Computed values

Formula & Symmetry & Theory & Result \\
\hline
K(F2)2(HF2) & C2/m & r2SCAN shifted to the HSE06 gap & theoretical onset above band gap 0.03 eV; onset of direct absorption at 10 per μm 5.04 eV; direct absorption at 589 nm 0.00 per μm; efficiency of an ideal solar cell 0.5 μm thick by direct absorption 0.0 % \\
Bi2RhS4 & C2/m & r2SCAN & band centre from the Fermi level (filled shells, S 3p) -4.10 eV \\